compound & system & theory & remark & ¹H isotropic hyperfine interaction, mean for the 7 sites bonded to 2 Zn [MHz] \\
\hline
amorphous oxide of Ga and Zn in the atomic ratio 1:2 & H that isn't a hydroxyl's at an O vacancy holding one H (charge 0; with one electron trapped on metals) & r2SCAN meta-GGA & not checked against measurements; a learned potential made the glass; such forms are almost never the stable ones; some sites may ionize in a larger cell; some sites aren't minima in HSE06 & 104 \\